First-principles data

Within ωB97M-V/SMD//B3LYP-D4, the second transition state in the aqueous cleavage of the Zr-N bond of ZrF3-NH2 (a cluster model of the oxidised surface of a nitride of Zr) by HF with H3O⁺ (3 further explicit waters, etchant at 1 mol/L, its parts already together, a path on which the metal first binds the new group; at this point: Zr-N breaks and H transfer) is found to have a Zr-N Wiberg bond order (bond to the leaving group) of 0.10, an intrinsic atomic orbital charge on the central Zr of 1.90 e and an intrinsic atomic orbital charge on the leaving N of -0.84 e.